MnSi2 (I4/mcm) was studied in CHGNet 0.3.0 (machine-learned potential), where its volume per atom equals 12.4 Å3/atom.